Calculated properties

With r2SCAN meta-GGA, we obtain for Ga5 In1 [No. 123] a colour CIELAB (L*) of 97, a colour CIELAB (a*) of 0.00, a colour CIELAB (b*) of 0.00 and a colour CIELAB (C*) of 0.00. Calculations on Cl9 Cs3 Pu2 [No. 167] with r2SCAN+U yield an electrons per atom (filled shells, Cs 5p) of 6.0, a band centre from the valence band top (filled shells, Cs 5p) of -7.59 eV, an electrons per atom (filled shells, Pu 6d) of 1.8, an electrons per atom (filled shells, Pu 5f) of 5.2, a band centre from the valence band top (filled shells, Pu 5f) of -0.60 eV and an electrons per atom (filled shells, Cl 3p) of 5.5. With r2SCAN meta-GGA, we obtain for NiAs-type CoSe [P63/mmc] a resistivity times mean free path along worst axis of 14.8 ×10⁻¹⁶ Ω m² and a spin polarisation of current of 73 %. Calculations on Br2 Co1 O3 Sb2 [No. 2] with r2SCAN+U+rVV10 yield an elastic constant (C11) of 87.3 GPa, an elastic constant (C12) of 32.3 GPa, an elastic constant (C13) of 19.7 GPa, an elastic constant (C22) of 58.6 GPa, an elastic constant (C23) of 12.4 GPa and an elastic constant (C33) of 28.2 GPa. Calculations on beta-TiBr3 [P63/mcm] with r2SCAN+U+rVV10 yield a bulk modulus of 15 GPa. With r2SCAN+rVV10 shifted to the HSE06 gap, we obtain for Ce1 Pu2 Rb3 Se6 [No. 12] a calculated onset above band gap of 0.27 eV, an onset of direct absorption at 10 per μm of 3.62 eV, a direct absorption at 589 nm of 0.00 per μm and an efficiency of an ideal solar cell 0.5 μm thick by direct absorption of 7.7 %. Calculations on Ag3 S2 Sb1 Se2 [No. 5] with r2SCAN+rVV10 yield a bulk modulus of 39 GPa. With HSE06 hybrid DFT, we obtain for Pb2MgFeO6 [R3] a calculated least direct gap of 0.81 eV. With r2SCAN meta-GGA, we obtain for Al1 Cs1 O7 P2 [No. 14] a quadrupole coupling size (Al) of 2.60 MHz and a highest NQR line (Al) of 0.769 MHz. With r2SCAN meta-GGA, we obtain for CrB-type strontium monosilicide a unscreened plasma energy of free electrons of 2.28 eV, a least unscreened plasma energy over polarisations of 1.44 eV, a lowest plasmon of 12.08 eV, a sunlight absorbed by an opaque piece of 63 %, a daylight through a 10 nm film of 33 % and a width of hyperbolic range of 0.00 eV. Calculations on Tl3PbBr5 [P41] with r2SCAN+rVV10 yield an energy of formation of -0.99 eV/atom. With r2SCAN meta-GGA, we obtain for Co1 In2 Y6 [No. 225] an electrons outside the atoms per formula unit of 0.20.